Calculated properties

r2SCAN meta-GGA predicts that the (111) surface of Mn3ZnC (space group Pm-3m) (ending in half a plane of C over Mn3Zn) has a work function Φ of 4.72 eV.
r2SCAN meta-GGA gives the (100) surface of MgLaCa (space group P4/nmm) (outermost layer half a layer of MgLaCa, subsurface MgLaCa) a work function Φ of 2.94 eV.
r2SCAN meta-GGA gives the (01-18) surface of Ag4Mg2ScY (space group R-3m) (outermost layer Ag4Mg2ScY, subsurface Ag4Mg2ScY) a work function Φ of 3.61 eV.
r2SCAN meta-GGA predicts that the (100) surface of Ta2Hf2C3 (space group C2/m) (outermost layer half a layer of C, subsurface HfTa) has a work function Φ of 4.91 eV.
r2SCAN meta-GGA predicts that the (001) surface of Mg2Ag2In (space group C2/c) (ending in Ag over Mg) has a work function Φ of 3.93 eV.
r2SCAN meta-GGA predicts that the (100) surface of ZrSc4O (space group C2/c) (outermost layer Sc, subsurface O) has a work function Φ of 2.94 eV.
r2SCAN meta-GGA gives the (001) surface of Zn5Sc4Y (space group P4/mmm) (outermost layer Y, subsurface Zn) a work function Φ of 3.33 eV.
r2SCAN meta-GGA predicts that the (010) surface of FeTi2Si2 (space group C2/m) (outermost layer FeTi2Si2, subsurface FeTi2Si2) has a work function Φ of 4.38 eV.
r2SCAN meta-GGA gives the (001) surface of In2Ca4N (space group I41/amd) (outermost layer Ca, subsurface In) a work function Φ of 2.95 eV.
r2SCAN meta-GGA predicts that the (001) surface of Sc3Ir4Al (space group Pmmm) (ending in ScIr over IrAl) has a work function Φ of 4.16 eV.
r2SCAN meta-GGA predicts that the (001) surface of Mn3Ba2As2O2 (space group I4/mmm) (outermost layer half a layer of Ba, subsurface As) has a work function Φ of 1.52 eV.
r2SCAN meta-GGA predicts that the (101) surface of CrH2 (space group I4/mmm) (outermost layer H, subsurface Cr) has a work function Φ of 4.32 eV.
r2SCAN meta-GGA predicts that the (111) surface of AlFe2Si (space group Pm-3m) (outermost layer 3 Fe, subsurface Al3Si) has a work function Φ of 3.90 eV.
r2SCAN meta-GGA gives the (0001) surface of Mg3Nb6O11 (space group P-3m1) (ending in Mg over Mg and 3 O) a work function Φ of 3.46 eV.
r2SCAN meta-GGA gives the (100) surface of CsCl-type HgLa (outermost layer Hg, subsurface La) a work function Φ of 4.07 eV.
r2SCAN meta-GGA predicts that the (110) surface of L21 AlNbRu2 (outermost layer AlNbRu2, subsurface AlNbRu2) has a work function Φ of 4.48 eV.